{"compound": "SrCuFe₂F₈", "space_group": "Cmmm, No. 65", "method": "MACE-MPA-0 (machine-learned potential)", "mean atomic volume [Å³/atom]": 14.7}